Calculated properties

When ZrAu6Al2 (P-3m1, no. 164) is calculated with r2SCAN, the per-atom electron population of the occupied Zr(4d) states is 3.2, the zirconium 4d band centre (filled states only, Fermi level at zero) is -2.68 eV, the per-atom electron population of the occupied Au(5d) states is 9.7, the gold 5d band centre (filled states only, Fermi level at zero) is -4.89 eV, the per-atom electron population of the occupied Al(3p) states is 2.5 and the aluminum 3p band centre (filled states only, Fermi level at zero) is -3.94 eV.
When K3Cd2RhO6 (C2/m) is calculated with r2SCAN, the per-atom electron population of the occupied O(2p) states is 5.1 and the oxygen 2p band centre (filled states only, Fermi level at zero) is -2.61 eV.
We ran r2SCAN on Co3Ga (Immm, no. 71) and found that its per-atom electron population of the occupied Co(3d) states is 7.8, its cobalt 3d band centre (filled states only, Fermi level at zero) is -2.93 eV, its per-atom electron population of the occupied Ga(4s) states is 1.2, its gallium 4s band centre (filled states only, Fermi level at zero) is -7.94 eV, its per-atom electron population of the occupied Ga(4p) states is 2.7 and its gallium 4p band centre (filled states only, Fermi level at zero) is -4.49 eV.
We ran r²SCAN+rVV10 on C17H13N3O (P-1) and found that its per-atom electron population of the occupied C(2p) states is 2.7, its occupied C 2p band center relative to the valence band maximum is -5.49 eV, its per-atom electron population of the occupied H(1s) states is 0.7, its occupied H 1s band center relative to the valence band maximum is -6.77 eV, its per-atom electron population of the occupied O(2p) states is 4.1 and its occupied O 2p band center relative to the valence band maximum is -5.35 eV.